With r²SCAN, we obtain for In2NbTi (P4/mmm, no. 123) a unscreened plasma energy of free electrons of 3.65 eV, a least unscreened plasma energy over polarisations of 3.31 eV, a lowest plasmon of 14.30 eV, a sunlight absorbed by an opaque piece of 46 %, a daylight through a 10 nm film of 29 % and a width of hyperbolic range of 0.00 eV.